We ran rev-vdW-DF2 on cyclo[CH(SiCl3)CHCHCHCH] adsorbed on Si-terminated C49-TiSi2(021) (axes a < c < b) (remark: this method missed its lab check) and found that its chemisorption or physisorption energy (negative if bound) is -1.21 eV and its formation energy (gas-phase reference states: HCl, SiH4, CH4, H2) is 2.23 eV.
We ran RPBE//rev-vdW-DF2 on EtCpH adsorbed on Ni/Si-terminated NiSi(010) (axes b < a < c) (EtCpH: 1-ethylcyclopentadiene) (remark: the same calculation in rev-vdW-DF2 missed its lab check) and found that its chemisorption or physisorption energy (negative if bound) is -0.87 eV and its ΔE_form (ref. CH4(g) and H2(g)) is 7.07 eV.
We ran RPBE on H2O on Ru(0001) with one hcp-hollow O per four surface Ru atoms in a (2×2) arrangement (coverage 0.99 per nm², intact) (remark: not checked against measurements) and found that its E_slab+ads − E_slab − E_ads,free is -0.38 eV.
When clean beta-phase Si3N4(0001) substrate after O2 adsorption (coverage 0.67 per nm², intact) is calculated with r²SCAN+rVV10 (remark: not checked against measurements; the surface is metastable, as it has a lower form; at best metastable, as a reacted form is lower in r2SCAN+rVV10), the E_slab+ads − E_slab − E_ads,free is -1.26 eV.